PBEsol+SOC gives TiCdAg2S2Te2 [Fmm2] a computed energy band gap of 0.00 eV. N12 gives Rh5Mg [P-62m] a V/N of 14.0 Å3/atom. TM predicts that Cs2SbOCl5 [I4mm] has a V/N of 28.5 Å3/atom. MACE-MPA-0 (machine-learned potential) gives PbAgCuSrSSe3 [P1] a min. optical phonon freq. at Γ (imag. as negative) of 41.14 cm-1. r²SCAN gives TiW2C3 [Cm] an electron-phonon coupling parameter of 0.591 and an average distance an electron travels between collisions at room temperature of 3.114 nm. GGA-PBEsol predicts that Y2RhGa3 [Cm] has an electronic density of states near the Fermi level (within about 0.2 eV) of 0.592 states/eV per atom, a shear modulus (VRH average) of 44.10 GPa, a Hill Young's modulus E_H of 114.7 GPa, a directionally averaged bare plasma frequency of 3.779 eV, an orientationally averaged ρλ figure of merit of 15.66 10⁻¹⁶ Ω m² and a ν_VRH of 0.301. HSE gives Cu2O [Pn-3m] (+2.25% uniaxial strain along [111]) a computed energy band gap of 2.02 eV. Measurements on unstrained Cu2O (Pn-3m) find a band gap of 2.17 eV (300 K, direct). DSH predicts that PbCl2 [P21/m] has a computed lowest direct bandgap of 5.679 eV. In experiments on PbCl2 (orthorhombic, Pnma), the band gap is 4.86 eV (5 K, from n=1 and n=2 excitons, assumed hydrogenic, exciton series). GGA-PBEsol gives AgPt2S3 [P-3m1] an incompressibility of 76 GPa. evGW0@r²SCAN gives barium cyanamide [R-3m] a computed energy band gap of 4.84 eV. r²SCAN gives HfSr2S4 [I4/mmm] (same cell size and shape as Ba2HfS4) a strong optical absorption onset E_onset at 10 μm⁻¹ of 2.544 eV, an optical reflectivity at a wavelength of 589 nm of 23.92 %, a refractive index at a wavelength of 589 nm of 2.908, an Im(ñ) at 589 nm of 0.124, a refractive index at a wavelength of 193 nm of 2.111 and an Im(ñ) at 193 nm of 1.457. WC gives 4H-SiC [P63mc] (-1.5% biaxial strain in the (11-20) plane) a computed energy band gap of 2.00 eV. In experiments on unstrained SiC (4H, P63mc), the band gap is 3.28 eV (300 K).